{"compound": "Na2CaSnO4", "space_group": "C2/m", "system": "(010)-plane biaxial strain: +0.8%", "method": "DFT (LDA)", "remark": "doubtful: it includes the strain energy of another functional's geometry", "strain energy per atom [meV/atom]": 4.247}
{"compound": "Ge3N4", "space_group": "P31c", "system": "+3.6% uniaxial strain along [0001], other dimensions held", "method": "DFT-PBEsol", "strain energy per atom [meV/atom]": 15.27, "σ_uniaxial (tensile > 0) [GPa]": 10.78}
{"compound": "Li4CaB2O6", "space_group": "Pnnm", "system": "+3% biaxial strain in the (100) plane", "method": "PET-MAD-S 1.6 (machine-learned potential)", "strain energy per atom [meV/atom]": 7.211, "average in-plane stress (tensile positive) [GPa]": 3.800}
{"compound": "sodium orthostannate", "space_group": "P-1", "system": "under uniaxial strain of -3% in the [001] direction", "method": "DFT-PBEsol", "strain energy per atom [meV/atom]": 2.242, "σ_uniaxial (tensile > 0) [GPa]": -1.553}
{"compound": "ordered LiTa0.5Nb0.5S3", "space_group": "R3", "system": "(0001)-plane biaxial strain: +1%", "method": "DFT-PBE", "strain energy per atom [meV/atom]": 1.128, "average in-plane stress (tensile positive) [GPa]": 0.917}
{"compound": "ordered In0.75Ga0.25P", "space_group": "P-43m", "system": "under uniaxial strain of -1.2% in the [110] direction", "method": "PBE+D3(BJ)", "strain energy per atom [meV/atom]": 0.914, "σ_uniaxial (tensile > 0) [GPa]": -1.157}
{"compound": "NbW2Mo", "space_group": "Imm2", "system": "+5.4% shear strain between [001] and [100]", "method": "PET-OMAD-S (machine-learned potential)", "strain energy per atom [meV/atom]": 12.64, "shear stress [GPa]": 4.759}
{"compound": "ordered In0.75Ga0.25P0.75Sb0.25", "space_group": "Pmm2", "system": "shear strain of +1.12% between the [001] and [100] directions", "method": "DFT-PBEsol", "strain energy per atom [meV/atom]": 0.398, "shear stress [GPa]": 0.440}
{"compound": "Cs2SnPbCl6", "space_group": "P4/mmm", "system": "(001)-plane biaxial strain: -1%", "method": "PET-MAD-S 1.6+D3(BJ) (machine-learned potential)", "strain energy per atom [meV/atom]": 1.393, "average in-plane stress (tensile positive) [GPa]": -0.660}
{"compound": "RbHgF3", "space_group": "Pm-3m", "system": "(001)-plane biaxial strain: +3%", "method": "DFT-PBE", "remark": "doubtful", "strain energy per atom [meV/atom]": 8.149}
{"compound": "ordered Ti0.5Zr0.5S2", "space_group": "P-3m1", "system": "(0001) plane strained biaxially by +2.4%, remaining dimensions unchanged", "method": "r2SCAN+D3(BJ)", "strain energy per atom [meV/atom]": 12.12, "average in-plane stress (tensile positive) [GPa]": 3.862}
{"compound": "ordered In0.5Ga0.5P0.5As0.5", "space_group": "P3m1", "system": "under uniaxial strain of -1% in the [0001] direction", "method": "DFT-PBE", "strain energy per atom [meV/atom]": 0.993, "σ_uniaxial (tensile > 0) [GPa]": -1.214}
{"compound": "Ti3VSi2Ge2", "space_group": "Pmmm", "system": "(001)-plane biaxial strain: +0.8%", "method": "DFT-PBE", "strain energy per atom [meV/atom]": 0.784, "average in-plane stress (tensile positive) [GPa]": 1.132}
{"compound": "tungsten(IV) sulfide", "space_group": "P63/mmc", "system": "(0001)-plane biaxial strain: -0.5%", "method": "PET-OMat-S+D3(BJ) (machine-learned potential)", "strain energy per atom [meV/atom]": 0.752, "average in-plane stress (tensile positive) [GPa]": -1.384}
{"compound": "ScInAlN3", "space_group": "P3m1", "system": "-4.5% uniaxial strain along [1-100]", "method": "PET-OMAD-S (machine-learned potential)", "strain energy per atom [meV/atom]": 24.99, "σ_uniaxial (tensile > 0) [GPa]": -17.34}
{"compound": "ordered Hg0.25Zn0.75S", "space_group": "P-4m2", "system": "(001) plane strained biaxially by +2.4%, remaining dimensions unchanged", "method": "DFT (r2SCAN)", "strain energy per atom [meV/atom]": 11.17, "average in-plane stress (tensile positive) [GPa]": 3.365}